Simulation summary

## SrPb3Ba2B2N6 (I4mm)
DFT (r2SCAN) results
remark: doubtful: the cell and its end members may not have kept one structure
energy of mixing from Sr2BaBN3 and Pb2BaBN3 in the P4/mmm structure: -37.73 meV/atom